Computed values

## SrZnSi (#187)
PBEsol+D3(BJ) results
density of states within about 0.4 eV of the Fermi level: 0.373 states/eV per atom

## SrInB2O6 (R-3)
HSE06 results
density of states within about 0.4 eV of the Fermi level: 0.358 states/eV per atom

## Mn<sub>3</sub>RhN (#115), aluminum dopant on a rhodium site (Al<sub>Rh</sub>), 1 of 8 replaced
r2SCAN results
density of states within about 0.4 eV of the Fermi level: 0.449 states/eV per atom
spin polarisation near the Fermi level: -0.09 %
net spin moment of the cell: 0.751 μB
largest spin moment on one atom: 3.352 μB

## Nb<sub>4</sub>MoGe<sub>3</sub> (#15), neutral molybdenum-on-germanium antisite (Mo<sub>Ge</sub>) (next to 2 Ge and 8 Nb), 32-atom supercell
HSE06 results
density of states within about 0.4 eV of the Fermi level: 0.446 states/eV per atom

## TaMoNiAl (#216)
PBEsol results
remark: doubtful: the average over energy may be far from the value at the Fermi level itself, and can even change the other way
density of states within about 0.4 eV of the Fermi level: 0.680 states/eV per atom

## TaCoAl<sub>5</sub> (#123)
HSE12s results
density of states within about 0.4 eV of the Fermi level: 0.374 states/eV per atom

## L10 NiFe (#123), vanadium dopant on a nickel site, 12.5% V substitution
r2SCAN+rVV10 results
remark: doubtful
density of states within about 0.4 eV of the Fermi level: 0.670 states/eV per atom
spin polarisation near the Fermi level: -59.48 %
net spin moment of the cell: 24.17 μB
largest spin moment on one atom: 2.848 μB

## TiVW4N6 (Pm)
PBEsol results
density of states within about 0.4 eV of the Fermi level: 0.422 states/eV per atom

## Ti<sub>4</sub>Fe<sub>4</sub>Co<sub>3</sub>IrIn<sub>4</sub> (#215)
OFR2 results
density of states within about 0.4 eV of the Fermi level: 0.473 states/eV per atom

## TiNbGe (#129)
HSE06 results
density of states within about 0.4 eV of the Fermi level: 0.494 states/eV per atom

## TiNb2Ru6Al3 (I4/mmm), neutral Ru vacancy (next to 4 Al and 4 Nb), 24-atom cell
WC results
density of states within about 0.4 eV of the Fermi level: 0.412 states/eV per atom

## CaZn2GaAl (I-4m2), In substituting for Zn, 1 in 10
PBEsol results
density of states within about 0.4 eV of the Fermi level: 0.322 states/eV per atom

## B20 PdAl, silver dopant on a palladium site (Ag<sub>Pd</sub>), 1 of 16 replaced
HSE06 results
density of states within about 0.4 eV of the Fermi level: 0.182 states/eV per atom

## SnPt<sub>4</sub>Se<sub>10</sub> (#164), neutral platinum self-interstitial (Pt<sub>i</sub>), 45-atom supercell
r2SCAN+D3(BJ) results
remark: doubtful: the cells may differ in a second way, such as a distortion that only some of them made, so their differences needn't come from the stated change
density of states within about 0.4 eV of the Fermi level: 0.213 states/eV per atom

## romarchite (tin(II) oxide)
LDA results
density of states within about 0.4 eV of the Fermi level: 0.051 states/eV per atom

## Co<sub>5</sub>NiIn<sub>2</sub> (#139)
r2SCAN results
density of states within about 0.4 eV of the Fermi level: 0.827 states/eV per atom
spin polarisation near the Fermi level: -58.17 %
largest spin moment on one atom: 1.782 μB

## Mg<sub>5</sub>Pd<sub>4</sub>In<sub>4</sub> (#2)
MS-B86bl results
density of states within about 0.4 eV of the Fermi level: 0.268 states/eV per atom

## Zr<sub>3</sub>InN (#63), neutral indium vacancy defect (v<sub>In</sub>), 30-atom supercell
PBEsol results
density of states within about 0.4 eV of the Fermi level: 0.646 states/eV per atom

## Ba4BiSe2 (I41/amd)
PBEsol results
density of states within about 0.4 eV of the Fermi level: 0.666 states/eV per atom

## Ca6Mg5Al (C2/m), neutral Ca vacancy (next to 2 Al, 6 Ca and 6 Mg), 24-atom cell
HSE06 results
density of states within about 0.4 eV of the Fermi level: 0.594 states/eV per atom

## Hf<sub>2</sub>Ti<sub>2</sub>SSe<sub>7</sub> (#156)
HSE06+D3(BJ) results
remark: doubtful: the average over energy may be far from the value at the Fermi level itself, and can even change the other way
density of states within about 0.4 eV of the Fermi level: 0.086 states/eV per atom

## TiNbMoAl<sub>2</sub> (#2)
r2SCAN results
density of states within about 0.4 eV of the Fermi level: 0.693 states/eV per atom
energy of mixing from Ti2MoAl2 and Nb2MoAl2 in the C2/m structure: 0.587 meV/atom

## Au5Ag (Amm2), neutral Au vacancy (site 2 of 5), 36-atom cell
OFR2 results
density of states within about 0.4 eV of the Fermi level: 0.306 states/eV per atom

## L12 Ni3Sn (Pm-3m), Ti substituting for Sn, 12.5% Ti
r2SCAN results
density of states within about 0.4 eV of the Fermi level: 0.736 states/eV per atom

## MnFeCo<sub>2</sub>Ni<sub>4</sub> (#123)
PBEsol results
density of states within about 0.4 eV of the Fermi level: 1.112 states/eV per atom
spin polarisation near the Fermi level: -6.72 %
largest spin moment on one atom: 2.831 μB

## CoPdNi<sub>14</sub> (#38), neutral nickel vacancy defect (v<sub>Ni</sub>) (site 5 of 7), 48-atom supercell
r2SCAN results
density of states within about 0.4 eV of the Fermi level: 1.156 states/eV per atom
spin polarisation near the Fermi level: -74.47 %
net spin moment of the cell: 37.21 μB
largest spin moment on one atom: 2.115 μB

## Nb2Mo2C3 (C2/m), Hf substituting for Nb, 1 in 8
PBEsol results
density of states within about 0.4 eV of the Fermi level: 0.400 states/eV per atom

## MnIrPt<sub>2</sub> (#123)
OFR2 results
density of states within about 0.4 eV of the Fermi level: 0.858 states/eV per atom
largest spin moment on one atom: 3.668 μB

## Mg<sub>2</sub>Pd<sub>3</sub>Si (#166), aluminum dopant on a silicon site (Al<sub>Si</sub>), 1 of 4 replaced
SCAN+rVV10 results
density of states within about 0.4 eV of the Fermi level: 0.266 states/eV per atom

## L12 MnPt3 (Pm-3m), Zn substituting for Pt, 1 in 24
HSE06 results
density of states within about 0.4 eV of the Fermi level: 0.474 states/eV per atom
spin polarisation near the Fermi level: 3.50 %
largest spin moment on one atom: 4.351 μB

## Hf<sub>5</sub>Al<sub>11</sub> (#99), neutral aluminum vacancy defect (v<sub>Al</sub>) (site 4 of 7), 32-atom supercell
HSE06 results
density of states within about 0.4 eV of the Fermi level: 0.309 states/eV per atom

## Ti2Ni3Cu3 (R32), neutral Ni-on-Cu antisite, 32-atom cell
HSE06 results
density of states within about 0.4 eV of the Fermi level: 0.354 states/eV per atom